Calculated properties

Crystal & Symmetry & System & Theory & Remark & Result \\
\hline
Hf₀.₅Zr₀.₅O₂ (Pca2₁) doped with Te at 3.12% of the cation sublattice & - & relaxed lattice parameters and positions (zero stress), one Zr₁₆Hf₁₅TeO₆₄ SQS, no configurational averaging & PBEsol & not checked against measurements & direction-averaged optical permittivity 5.43 \\
alpha-Si₃N₄ & - & hydrogen at an interstitial site & r²SCAN with HSE06 band edges & a lower state may be missing & highest thermodynamically stable charge state 1 e; lowest stable charge state -1 e \\
low-density amorphous InGaZnO₄ (5.53 g/cm³) & - & Ga atom (bonded to 4 O; 2.38 Å from the defect) at an O vacancy holding two H (charge +2; as one H on metal and a hydroxyl; the missing O was bonded to 1 Ga and 2 Zn; nearest metals Ga at 2.1 Å, Zn at 2.2 Å, Zn at 2.5 Å, Zn at 3.3 Å and Ga at 3.9 Å) & r2SCAN & such values missed their lab check; a learned potential made the glass; the sign means little, as η is near 1 & ⁷¹Ga quadrupolar coupling constant C_Q 11.2 MHz; asymmetry parameter of the nuclear quadrupole interaction 0.90 \\
regular O atom near the interface of amorphous Al2O3 on β-Ga2O3(-201) & - & 3.1 Å into the amorphous Al2O3 from interface 1, total charge +1, reaction: O-H → H on another O, sought towards the channel's middle & r²SCAN + transition-state theory with a kT/h prefactor & one path at one site in one model; not checked against measurements & log10 k_r (s⁻¹, ZPE-corrected, T = 125 °C) 10.2; log10 k_r (s⁻¹, ZPE-corrected, T = 400 °C) 11.6 \\
isolated palladium adatom on an unsupported 2H-MoS₂ monolayer & - & - & rev-vdW-DF2 & not checked against measurements & defect formation energy in the neutral charge state, with the Pd chemical potential set by fcc Pd 1.68 eV \\
bare CoSi2(111), ending in a Si-Co-Si trilayer & - & O atom (bonded to C; one of 3 alike) of intact adsorbed Co(CO)3(NO), coverage 0.91 per nm² & r²SCAN+rVV10 & at best metastable, as a reacted form is lower & internuclear distance of the oxygen-carbon bond 1.14 Å; z coordinate relative to the highest non-hydrogen atom of the slab without adsorbate 3.5 Å \\
amorphous multicomponent oxide with In, Ga and Zn cations in a mole ratio of 2:1:3 & - & O atom (bonded to 1 In and 2 Ga at 1.84 to 2.20 Å), quenched sample no. 1, free of defects & r2SCAN & such values missed their lab check; a learned potential made the glass & ¹⁷O NMR quadrupolar coupling parameter C_Q 3.89 MHz; asymmetry parameter of the nuclear quadrupole interaction 0.85 \\
CH4 adsorbed on Si-terminated PtSi(011) (axes b < a < c) & - & - & r²SCAN+rVV10//rev-vdW-DF2 & the same calculation in rev-vdW-DF2 missed its lab check & adsorption energy E_ads (negative = bound) -0.15 eV \\
SiH₂OC(CH₃)(CHC(CH₃)(O))* → SiH₂* + acac* on Mo(110) & - & acac: acetylacetonate & rev-vdW-DF2 & - & TS O···Si distance (bond cleavage) 2.23 Å; transition-state imaginary-mode wavenumber with immobile slab atoms, sign dropped 83 cm-1; transition-state net Bader charge of the adsorbate -1.86 e; ΔZPE‡ (forward) -0.02 eV \\
Au & Fm-3m & Nb on Au's site & r2SCAN & the same calculation in PBEsol missed its lab check & elastic dipole P, with P_ij = P δ_ij (positive for expansion of the host) 0.6 eV \\
cubic Cu & #225 & brittle cleavage along a (111) sheet of Mg solutes occupying Cu lattice sites, Γ_Mg = 4.52 nm⁻² (1 per 4 primitive 2D cells), cell charge q = 0, cut between atomic planes spaced by 2.06 Å, post-cleavage state with Mg on the geometry-optimized surface & r2SCAN & - & work function φ (of the face with Mg) 4.04 eV \\
gas-phase Ru(C₆H₆)···Si(OH)(NH₂)₃ prereaction complex leading to RuH(OSi(NH₂)₃)(C₆H₆) & - & triplet; second reactant: a molecular model of a silanol on nitride; surface modeled: silicon nitride & PBE0-D3(BJ)//ωB97X-D3(BJ) (ωB97X-V for some structures) & not checked against measurements & H_rel (298 K, separated reactants as zero) -116.3 kJ/mol \\
CHNC(a) → CH(a) + CN(a) on the nickel (111) surface & - & - & harmonic transition-state theory on optB88-vdW//rev-vdW-DF2 & the same calculation in rev-vdW-DF2 missed its lab check on barriers & log10 of the forward rate coefficient in s⁻¹ at 200 °C 9.5; log10 of the forward rate coefficient in s⁻¹ at 300 °C 10.2; log10 of the forward rate coefficient in s⁻¹ at 400 °C 10.7; log10 of the reverse rate constant in s⁻¹ at 300 °C, per site at unit coverages 3.5 \\
gas-phase dissociative ionization e⁻ + FeCpCl → FeCl⁺ + Cp + 2 e⁻ & - & - & r²SCAN-D4//ωB97X-D3(BJ) & not checked against measurements & 0 K thermochemical threshold energy 11.77 eV \\
the aqueous cleavage of the Ge-Si bond of GeH2(SiH3)-SiH3 (a cluster model of SiGe) by water (helped by NH3) & - & 3 further explicit waters, etchant at 1 mol/L, direct path with no adduct & B3LYP-D4/C-PCM & this method missed its lab check; ωB97M-V's barriers for Ge and SiGe are far above those from measured etch rates & G(top) − G(bottom) at 25 °C for the two points that set the ωB97M-V barrier 148.4 kJ/mol \\
Ce-doped tetragonal Hf₀.₅Zr₀.₅O₂ (P42/nmc) with 3.12% of the cation sites substituted & - & relaxed lattice parameters and positions (zero stress), one Zr₁₆Hf₁₅CeO₆₄ SQS, no configurational averaging & r²SCAN+rVV10 & not checked against measurements & direction-averaged optical permittivity 5.01 \\
reaction Mo((CH3)3CN)(N(CH3)2)* → Mo((CH3)3CN)* + N(CH3)2* on Si-terminated Mo5Si3(110) & - & - & RPBE//rev-vdW-DF2 & this method puts whole depositions too far uphill; a ligand is bound by another atom than usual & ΔE_rxn (species adsorbed separately) -0.32 eV \\
amorphous multicomponent oxide with In, Ga and Zn cations in a mole ratio of 2:2:1 & - & In atom (bonded to 5 O; 2.42 Å from the defect) at interstitial H (charge +1; as a hydroxyl; nearest metals Zn at 2.4 Å, In at 2.4 Å, Zn at 2.6 Å, Ga at 2.7 Å and Zn at 2.9 Å) & LAK on r²SCAN geometries & such values missed their lab check, which had only other elements; a learned potential made the glass & nuclear quadrupole interaction constant C_Q(¹¹⁵In) -293 MHz \\
fluorine-doped silicate glass (SiOF) with 7 at% F (Si₃₆F₈O₆₈ supercell) & - & reaction Si-F + HBr → Si-Br + HF of one molecule with one Si-F bond, 3-bond average, typical sites & rev-vdW-DF2 on r²SCAN+rVV10 geometries & barely checked against measurements; the glass is a bond-switching model; probably about 0.2 eV too low, to judge by coupled cluster on molecules & reaction barrier measured from the free molecule and the empty glass 1.58 eV; E_act with respect to the molecule's most favorable state next to the bond 1.85 eV \\
an extra Al atom in hydrogenated amorphous carbon (a-C:H) with 36% H & - & charge 0, mean over cells' lowest sites & r2SCAN & the glass is a bond-switching model; an electronic state is unsure & Bader charge of Al 1.90 e; spin moment of the whole cell (N↑ − N↓) 1 Bohr magnetons \\
AlSb & F-43m & Lomer edge dislocation, Burgers vector 1/2⟨110⟩, line along ⟨110⟩, glide plane (001), core structure: 5/7 ring, dipole array with cores 22 Å apart & r2SCAN & not checked against measurements; the crystal between the cell's cores is strongly sheared & minimum bond angle at the Al core 97 degrees; upper limit of the bond-angle range at the Al core 133 degrees; lowest Voronoi volume change per atom with respect to the bulk, Al core -10.5 %; maximum Voronoi volumetric strain of an atom at the Al core, relative to bulk 21.3 % \\
ZrClI + Cl channel of gas-phase ZrCl₂I dissociation & - & - & CCSD(T)//ωB97X-D3(BJ) & not checked against measurements & bond cleavage energy at 0 K 5.25 eV \\
an isolated pair of neutral Al and Hf atoms & - & lowest electronic state found, relative to the separate atoms & scalar-relativistic Hartree-Fock & not checked against measurements & E_int at R = 0.25 Å 8876.5 eV; E_int at R = 0.3 Å 5619.9 eV; E_int at R = 0.35 Å 3738.1 eV; E_int at R = 0.4 Å 2595.2 eV; E_int at R = 0.45 Å 1855.1 eV; E_int at R = 0.5 Å 1346.7 eV \\
clean MgO(100) slab & - & C atom (in C3H9Si; bonded to 3 H and Si; one of 3 alike) of reacted SiMe3Cl (split into C3H9Si (on O) and Cl (on Mg)), adsorption density 0.71 nm⁻² & PBEsol ΔSCF on r²SCAN+rVV10 geometries & not checked against measurements; other products may be lower & C 1s BE shift referenced to C attached to 3 H and one Si in chlorotrimethylsilane vapor -1.48 eV \\